r²SCAN+U predicts that ScFeO3 (R-3) has a volume of 11.0 Å³/atom.